[HSEsol] Ti10PdSb5 (C2), neutral C interstitial, 32-atom cell: N(E) within ~0.4 eV of EF = 0.551 states/eV per atom
[M11-L] IrRuMgGe (F-43m, No. 216), neutral ruthenium-on-iridium antisite defect (RuIr), 32-atom supercell: N(E) within ~0.4 eV of EF = 0.392 states/eV per atom
[DFT (PBEsol)] W2Mo7Pt3 (Pm), neutral Mo vacancy (site 3 of 4), 24-atom cell: N(E) within ~0.4 eV of EF = 0.875 states/eV per atom
[DFT (PBEsol)] AlGaZr (Pnma, No. 62), neutral zirconium interstitial (Zr_i), 24-atom supercell: N(E) within ~0.4 eV of EF = 0.449 states/eV per atom
[DFT (PBEsol)] AuRhSr2N (P4/mmm, No. 123): N(E) within ~0.4 eV of EF = 0.377 states/eV per atom, polycrystalline shear modulus in the Voigt-Reuss-Hill approximation = 39.12 GPa, Young's modulus (Voigt–Reuss–Hill average) = 100.3 GPa, elastic stiffness coefficient c11 = 120.3 GPa, elastic stiffness coefficient c12 = 26.70 GPa, elastic stiffness coefficient c13 = 37.97 GPa
[r2SCAN meta-GGA] ordered Zr0.5Ti0.5TaSi4 (Amm2, No. 38), neutral silicon-on-tantalum antisite defect (SiTa), 36-atom supercell: N(E) within ~0.4 eV of EF = 0.349 states/eV per atom
[HSEsol] ordered Fe5Ga0.5Al2.5 (C2, No. 5), neutral aluminum vacancy (VAl) (next to 8 Fe and 2 Ga), 32-atom supercell: N(E) within ~0.4 eV of EF = 0.366 states/eV per atom, near-EF spin polarization = -37.94 %, total spin moment per cell = 51.5 μB, largest local magnetic moment (spin contribution) = 2.932 μB
[r2SCAN meta-GGA] SnIr (P-3m1, No. 164), lutetium incorporated on the iridium sublattice (LuIr), 1-in-18 replacement: N(E) within ~0.4 eV of EF = 0.411 states/eV per atom
[r2SCAN meta-GGA] Al2Co3Si (P4/mmm, No. 123), tin incorporated on the aluminum sublattice (SnAl), 1-in-8 replacement: N(E) within ~0.4 eV of EF = 0.298 states/eV per atom, near-EF spin polarization = 42.81 %, total spin moment per cell = 6.851 μB, largest local magnetic moment (spin contribution) = 0.737 μB
[HSE06 hybrid DFT] Ta5W2VC8 (Cm), neutral Ta vacancy (site 1 of 5), 48-atom cell: N(E) within ~0.4 eV of EF = 0.250 states/eV per atom
[DFT (PBEsol)] Pt3Ti4ZrSi8 (Pm, No. 6): N(E) within ~0.4 eV of EF = 0.539 states/eV per atom
[HSE06 hybrid DFT] Pd2Pt6Ca2P (Cm, No. 8), gold incorporated on the platinum sublattice (AuPt) (8-fold site), 1-in-18 replacement: N(E) within ~0.4 eV of EF = 0.353 states/eV per atom